Simulation summary

HSE06@PBE gives Zn4S2SeTe [Pmm2] (-2% biaxial strain in the (010) plane) a calculated bandgap of 2.1 eV. HSEsol gives a two-dimensional structure of TiS2 a calculated bandgap of 0.7 eV. HSE06@PBE gives In2GaAlO6 [R3] (-3% uniaxial strain along [11-20]) a calculated bandgap of 3.8 eV. WC gives Ta6AsP5 [No. 189] a calculated bandgap of 0.0 eV. r²SCAN gives ordered MgSe0.25Te0.75 [No. 156] (-0.5% equibiaxial strain in (0001)) a calculated bandgap of 2.7 eV. PBE0@PBE gives K2NaGaAs2 [No. 72] ((001) biaxial strain, ε∥ = -3%, ε⊥ = 0) a calculated bandgap of 2.6 eV. HSE06 predicts that Pb2SnTiO6 [No. 160] (+1% equibiaxial strain in (0001)) has a calculated bandgap of 3.9 eV. PBEsol predicts that Sr2BiNbO6 [No. 123] (using the Sr2InNbO6 cell parameters) has a calculated bandgap of 0.0 eV.